{"compound": "bare Rh(111)", "system": "surface Rh atom (bonded to 9 Rh, and to B of the adsorbate; level with the adsorbate-free surface's top heavy atom; one of 2 alike) beside reacted BCl3 (split into BCl2 (on Rh) and Cl (on Rh)), coverage 1.01 per nm²", "method": "r2SCAN on r2SCAN+rVV10 geometries", "remark": "other products may be lower", "Bader charge of Rh (ground state) [e]": -0.13, "Bader charge of Rh (with the core hole, counting its charge) [e]": -0.23, "range of the initial-state Rh 3d5/2 shifts over the like atoms (highest less lowest) [eV]": 0.09}
{"compound": "Al3Sc", "space_group": "Pm-3m, #221", "system": "Rh diffusion by exchange with a vacancy, on Al's site, paired with a vacancy of Al", "method": "r2SCAN", "Bader charge of Rh (in the lowest state) [e]": -2.35, "magnetic moment of Rh (in the lowest state) [μB]": 0.0, "relaxation volume (in the lowest state) [Å³]": -3.8, "shortest Rh-Al distance (in the lowest state) [Å]": 2.74, "shortest Rh-Sc distance (in the lowest state) [Å]": 2.94}
{"compound": "Ru", "space_group": "P6_3/mmc, #194", "system": "Rh_Ru at the unstable stacking fault along the 1/3[1-100] slip path on (0001)", "method": "r2SCAN", "Bader charge of Rh (on the site nearest the fault plane) [e]": -0.24, "distance from Rh to its nearest atom (on the site nearest the fault plane) [Å]": 2.642, "Bader charge of Rh (far from the fault) [e]": -0.22, "distance from Rh to its nearest atom (far from the fault) [Å]": 2.65, "relaxation volume (far from the fault) [Å³]": 0.1}
{"compound": "an extra Rh atom in amorphous TaC", "system": "relaxed from the largest voids, mean over sites", "method": "r2SCAN", "remark": "a learned potential made the glass", "Bader charge of Rh (at the easiest hop's saddle) [e]": -0.33, "Bader volume of Rh (at the easiest hop's saddle) [Å³]": 17.0, "magnetic moment of Rh (at the easiest hop's saddle) [μB]": 0.0, "distance from Rh to its nearest atom (at the easiest hop's saddle) [Å]": 2.11}
{"compound": "α-Al2O3", "space_group": "R-3c, #167", "system": "Rh_i defect, charge -1, atom: Rh with 5 O at 2.00 to 2.56 Å and 4 Al at 2.17 to 2.59 Å, part of the defect", "method": "r2SCAN", "Bader charge of Rh (ground state) [e]": -0.90}
{"compound": "an extra Rh atom in amorphous HfO2", "system": "charge 0, mean over cells", "method": "r2SCAN", "remark": "a learned potential made the glass", "Bader charge of Rh (at the start of migration) [e]": 0.17, "net spin moment (at the start of migration) [μB]": 1, "distance from Rh to its nearest atom (at the start of migration) [Å]": 2.15, "strain energy of the glass (at the start of migration) [eV]": 0.63}
{"compound": "isolated Rh atom on a suspended pristine GaS monolayer", "system": "where it lands", "method": "r2SCAN+rVV10", "Bader charge of Rh [e]": 0.06, "Hirshfeld moment of Rh [μB]": 0.72, "net spin moment [μB]": 1, "shortest Rh-S distance [Å]": 2.24, "shortest Rh-Ga distance [Å]": 2.30}
{"compound": "rhodium interstitial in amorphous Cu50Zr50", "system": "relaxed from the largest voids, mean over sites", "method": "r2SCAN", "remark": "a learned potential made the glass", "Bader charge of Rh (at rest) [e]": -1.66, "Bader volume of Rh (at rest) [Å³]": 22.4, "magnetic moment of Rh (at rest) [μB]": 0.0, "distance from Rh to its nearest atom (at rest) [Å]": 2.53}
{"compound": "Rh-for-W substitution in amorphous Ru46W28N26", "system": "mean over sites", "method": "r2SCAN", "remark": "a learned potential made the glass", "Bader charge of Rh [e]": 0.09, "Bader volume of Rh [Å³]": 14.4, "magnetic moment of Rh [μB]": 0.0, "distance from Rh to its nearest atom [Å]": 2.05}
{"compound": "rhodium interstitial in amorphous Ta50Si20N30", "system": "relaxed from the largest voids, mean over sites", "method": "r2SCAN", "remark": "a learned potential made the glass", "Bader charge of Rh (at rest) [e]": -1.21, "Bader volume of Rh (at rest) [Å³]": 19.1, "magnetic moment of Rh (at rest) [μB]": 0.0, "distance from Rh to its nearest atom (at rest) [Å]": 2.30}
{"compound": "Rh adatom on free-standing 1H-MoTe2 monolayer with a Mo monovacancy", "system": "where it lands", "method": "r2SCAN+rVV10", "Bader charge of Rh [e]": -0.23, "Hirshfeld moment of Rh [μB]": 0.00, "net spin moment [μB]": 1, "shortest Rh-Te distance [Å]": 2.45}
{"compound": "rhodium interstitial in amorphous Ru50Ta50", "system": "relaxed from the largest voids, mean over sites", "method": "r2SCAN", "remark": "a learned potential made the glass", "Bader charge of Rh (at the easiest hop's saddle) [e]": -0.92, "Bader volume of Rh (at the easiest hop's saddle) [Å³]": 17.8, "magnetic moment of Rh (at the easiest hop's saddle) [μB]": 0.0, "distance from Rh to its nearest atom (at the easiest hop's saddle) [Å]": 2.43}
{"compound": "rhodium interstitial in amorphous Ir45Ta55", "system": "relaxed from the largest voids, mean over sites", "method": "r2SCAN", "remark": "a learned potential made the glass", "Bader charge of Rh (at the easiest hop's saddle) [e]": -0.93, "Bader volume of Rh (at the easiest hop's saddle) [Å³]": 17.3, "magnetic moment of Rh (at the easiest hop's saddle) [μB]": 0.0, "distance from Rh to its nearest atom (at the easiest hop's saddle) [Å]": 2.49}
{"compound": "one Rh atom on free-standing graphene with a trivacancy", "system": "where it lands", "method": "r2SCAN+rVV10", "Bader charge of Rh [e]": 0.63, "Hirshfeld moment of Rh [μB]": 0.30, "net spin moment [μB]": 1, "shortest Rh-C distance [Å]": 2.00}
{"compound": "NiAl", "space_group": "Pm-3m, #221", "system": "Rh_Ni defect", "method": "r2SCAN", "Bader charge of Rh [e]": -2.85, "magnetic moment of Rh [μB]": 0.0, "relaxation volume [Å³]": 3.8, "shortest Rh-Al distance [Å]": 2.52, "shortest Rh-Ni distance [Å]": 2.86}
{"compound": "one Rh atom on substrate-free monolayer 1H-WS2 with an isolated O_S point defect in the top S sublayer", "system": "where it lands from below", "method": "r2SCAN+rVV10", "Bader charge of Rh [e]": 0.25, "Hirshfeld moment of Rh [μB]": 0.72, "net spin moment [μB]": 1, "shortest Rh-S distance [Å]": 2.25, "shortest Rh-W distance [Å]": 2.74}
{"compound": "rhodium interstitial in amorphous Zr41Si11N48", "system": "relaxed from the largest voids, mean over sites", "method": "r2SCAN", "remark": "a learned potential made the glass", "Bader charge of Rh (at the easiest hop's saddle) [e]": -0.76, "Bader volume of Rh (at the easiest hop's saddle) [Å³]": 22.4, "magnetic moment of Rh (at the easiest hop's saddle) [μB]": 0.0, "distance from Rh to its nearest atom (at the easiest hop's saddle) [Å]": 2.20}
{"compound": "one rhodium atom on an unsupported 1T-phase PtSe2 monolayer with one selenium vacancy on the upper side", "system": "where it lands from above", "method": "r2SCAN+rVV10", "Bader charge of Rh [e]": 0.27, "Hirshfeld moment of Rh [μB]": 1.01, "net spin moment [μB]": 1, "shortest Rh-Pt distance [Å]": 2.52}
{"compound": "Rh on Ta's site in amorphous Ta4N", "system": "mean over sites", "method": "r2SCAN", "remark": "a learned potential made the glass", "Bader charge of Rh [e]": -1.09, "Bader volume of Rh [Å³]": 19.2, "magnetic moment of Rh [μB]": 0.0, "distance from Rh to its nearest atom [Å]": 2.31}
{"compound": "extra Rh atom in fluorosilicate glass (SiOF) with 7% F", "system": "charge +1, mean over cells", "method": "r2SCAN", "remark": "the glass is a bond-switching model", "Bader charge of Rh (at the transition state of migration) [e]": 0.77, "net spin moment (at the transition state of migration) [μB]": 2, "distance from Rh to its nearest atom (at the transition state of migration) [Å]": 2.27, "strain energy of the glass (at the transition state of migration) [eV]": 0.48}
{"compound": "Rh-for-Nb substitution in amorphous NbN", "system": "mean over sites", "method": "r2SCAN", "remark": "a learned potential made the glass", "Bader charge of Rh [e]": 0.00, "Bader volume of Rh [Å³]": 16.1, "magnetic moment of Rh [μB]": 0.0, "distance from Rh to its nearest atom [Å]": 2.03}